Simulation summary

With DFT-LDA, we obtain for zirconium disulphide (ZrS2) [P-3m1, No. 164] (-1.5% (0001) biaxial strain) a calculated smallest direct gap of 1.288 eV.
With revPBE, we obtain for hafnyl fluoride (HfOF2) [P4/mmm, No. 123] (external pressure of 3 GPa) a calculated smallest direct gap of 3.946 eV.
With GW (G₀W₀@PBEsol), we obtain for scandium orthotantalate (ScTaO4) [Cmmm, No. 65] a calculated smallest direct gap of 4.071 eV.
With r2SCAN0, we obtain for TaVO5 [Pm] a calculated smallest direct gap of 3.450 eV.
Calculations on ordered AlAs0.5Sb0.5 [P-4m2, No. 115] with DFT (PBEsol) yield a calculated smallest direct gap of 0.654 eV.
Calculations on AlBP2 [Pmm2] with HSE06@PBE yield a calculated smallest direct gap of 1.420 eV.
Calculations on Ge1 O6 Si2 [C222, No. 21] (-1.6% (001) biaxial strain) with DFT (PBEsol) yield a calculated smallest direct gap of 4.615 eV.
Calculations on a two-dimensional crystal of germanium(II) sulfide (GeS) with DFT (PBEsol) yield a calculated smallest direct gap of 1.345 eV.
Calculations on Ge1 Mg1 Te3 [Pm, No. 6] (-2.4% (001) biaxial strain) with rev-vdW-DF2 (remark: doubtful: the gap is so narrow that the bands may be crossed or inverted) yield a calculated smallest direct gap of 0.206 eV.
With HSE06@PBE, we obtain for ordered In0.5Ga0.5S [P-3m1, No. 164] (fixed InGaSe2 cell) a calculated smallest direct gap of 1.188 eV.
Calculations on ordered Cd0.5Zn0.5S [P-4m2, No. 115] (-3% (001) biaxial strain) with DFT (PBE) yield a calculated smallest direct gap of 1.336 eV.
Calculations on Ca1 Mg1 O3 Zn1 [P3m1, No. 156] with HSE03 yield a calculated smallest direct gap of 3.312 eV.